Task: estimate the r2SCAN+rVV10 result for Ge$_{S}$ in galena (PbS).
Answer: distance from the Ge atom to its nearest neighbour, Pb (charge -1) 2.87 Å, displacement of the Ge atom from the lattice site (charge -1) 0.01 Å, distance from the Ge atom to its nearest neighbour, Pb (charge -2) 2.86 Å and displacement of the Ge atom from the lattice site (charge -2) 0.00 Å